First-principles data

Formula; Symmetry; Case; Method; Remark; Result
interstitial P in amorphous Ru₅₀Ta₅₀; -; relaxed from the largest voids, mean over sites; PBEsol on r2SCAN geometries; "not checked against measurements; a learned potential made the glass"; "dissolution energy relative to bulk P -1.85 eV; transition-state solution energy for the easiest hop, relative to bulk phosphorus -0.73 eV"
unmodified aluminum (111); -; ordered monolayer of the carboxylic acid C5H10O2 (R-COOH → RCOO* + ½ H2, R = butyl); rev-vdW-DF2; this kind of calculation missed its lab check; energetically most favorable coverage on a per-molecule basis (out of 3.63, 4.15 and 4.84) 3.63 molecules/nm²
clean (110) surface of GaAs; -; "surface Ga atom (bonded to 3 As, and to N of the adsorbate; 0.3 Å below the adsorbate-free surface's top heavy atom; one of 2 alike) beside intact adsorbed Hf(NMe2)4, coverage 0.74 per nm²"; r2SCAN+rVV10; -; "distance from Ga to its nearest bonded As neighbour 2.42 angstrom; distance from Ga to its farthest bonded As neighbor 2.49 angstrom; gallium–nitrogen bond distance to the adsorbate 2.07 angstrom"
one Nb atom on free-standing monolayer 1T-SnS2 with one S vacancy in the upper face; -; -; RPBE on r2SCAN+rVV10 geometries; "not checked against measurements; may not be converged"; barrier to cross the sheet from its most stable binding site 2.77 eV
HZO; Pc, No. 7; aluminum-tungsten pair (Al_{Zr}–W_{Hf}), polar orthorhombic phase, Hf and Zr in alternate (001) planes, charge -3, spin 1, about C1 symmetry, nucleus: W with 6 O at 2.09 to 2.26 Å and 1 Zr at 2.77 Å, part of the defect and with the most spin; PBEsol on HSE06 geometries; "transition-metal guests' couplings missed their lab check; much of the isotropic part may be the PAW potential's error; the PAW potential made test molecules' isotropic parts too large; the orbital term is left out, and may be large; the isotropic part lacks core polarization"; ¹⁸³W Fermi contact coupling a_iso -99.0 MHz
monoclinic zirconia; -; chlorine-fluorine pair (Cl_{O}–F_{O}), charge -1, spin 1/2, on the O site with 3 Zr at a mean 2.09 Å and the O site with 3 Zr at a mean 2.09 Å, about C1 symmetry, nucleus: Zr with 7 O at 2.06 to 2.26 Å, 3.19 Å from the atom with the most spin; hybrid DFT (HSE06); this charge is never the stable one; "spin density integrated over the atom's Voronoi cell 0.146 electrons; net s-electron spin within the atom's projector augmented-wave sphere 0.010 electrons; PAW-sphere p spin population of the atom 0.001 electrons; N_d↑ − N_d↓ in the atom's PAW sphere 0.101 electrons; f-orbital spin population in the atom's PAW sphere 0.001 electrons"
Al diffusion along the Σ11 (113)[1-10] symmetric tilt grain boundary in bcc Mo; -; -; DFT-PBEsol; the same calculation in r2SCAN missed its lab check; segregation energy, E_seg, with respect to the most stable bulk site in Mo (negative for attraction) -0.34 eV
the reaction NiCl2* + Si* → NiCl* + SiCl* on Si-terminated NiSi2(111) precovered with 15.6 Si per nm²; -; 1.15 nm² cell; harmonic transition-state theory on r2SCAN+rVV10//rev-vdW-DF2; "the same calculation in rev-vdW-DF2 missed its lab check on clean surfaces' barriers; an adsorbed state may be short-lived; the surface itself rearranges; a lower path, on which other bonds change too, may exist; the path may rise further; only an estimate, as no saddle converged"; log10(k_rev/s⁻¹) at 300 °C, per site at unit coverages 3.7
Ge vacancy with added 3 H near the interface of pseudomorphic Si0.5Ge0.5 on Si(001); -; 3.5 Å into the Si0.5Ge0.5 from interface 1; DFT (r2SCAN); "one site in one model; not checked against measurements"; "−ΔE for the capture of 3 free H atoms, with q = -1 before and after capture 8.34 eV; dissociation energy into 3 free H atoms, Fermi level at midgap of Si₀.₅Ge₀.₅ 8.33 eV; E_b relative to 3 isolated H atoms (E_b > 0 if bound), E_F at the conduction band minimum of Si₀.₅Ge₀.₅ 8.12 eV"
non-crystalline Al₂O₃ layer over a non-crystalline InGaZnO₄ underlayer; -; "added S atom (bonded to 1 Ga at 2.25 Å and 3 In at 2.55 to 2.77 Å; 1.6 Å into the amorphous InGaZnO4 from the interface) at an O vacancy with added S (charge 0; 1.6 Å into the amorphous InGaZnO4 from the interface) in a stack"; PBEsol ΔSCF on HSE06 geometries; "atoms' shifts narrowly missed their lab check; one small model of the interface"; S 2p3/2 photoelectron binding energy E_b (from the a-InGaZnO₄ valence-band top, scale anchored to one experimental line) 160.06 eV
(Ge2O)≡Sb in place of (Ge2O)≡Ge• near the GeO₂/Ge(001) interface; -; 0.8 Å into the Ge from interface 1; hybrid DFT (HSE06); one site in one model; "net spin moment of the cell at charge +1 1 Bohr magnetons; nearest-neighbor distance of the Sb atom, to Ge, charge state +1 2.623 angstrom; q_IAO(Sb), charge state +1 0.30 e; maximum Hirshfeld spin moment on a single atom (Sb), charge state +1 0.70 Bohr magnetons"
gaseous Cr(CO)5(PF3); -; name: pentacarbonyl(trifluorophosphine)chromium; ωB97M-V//ωB97X-D3(BJ); "not checked against measurements; the double hybrid and the other functionals disagree"; IP_vert 8.43 eV